Crystal	System	Functional	Remark	E<sub>upright</sub>/heaped − E<sub>flat</sub> [eV]
2-atom Zn nanocluster on a bare rutile TiO<sub>2</sub>(110) support	prior to any reaction with the substrate	r²SCAN+rVV10	this method missed its lab check; depends on the slab's thickness	0.64